Simulation summary

At the ωB97M-V/C-PCM//B3LYP-D4 level, the aqueous cleavage of the Si-H bond of Si(OSiH3)2(SiH3)-H (a cluster model of silicon's native oxide) by OH⁻ with N(CH3)4⁺ (3 further explicit waters, etchant at 1 mol/L, its parts already together, associative path) (remark: this method missed its lab check) shows a Gibbs energy barrier at 25 °C (largest rise from the reactants or any minimum reached first) of 30.7 kJ/mol and a log10 of the Eyring rate per bond in s⁻¹ (25 °C, 1 mol/L of preassociated etchant) of 7.4.
At the LC-ωPBE-D3(BJ)/SMD//B3LYP-D4 level, the breaking of the silicon–silicon bond in SiH(SiH3)(OH)-SiH3 (a molecular model of silicon) by the F⁻ anion with the NH4⁺ cation in water (3 more waters included explicitly, 1 mol dm⁻³ etchant with its components already associated, proceeds associatively, not by the lowest path found) (remark: this method missed its lab check) shows a Gibbs energy barrier at 25 °C (largest rise from the reactants or any minimum reached first) of 85.0 kJ/mol.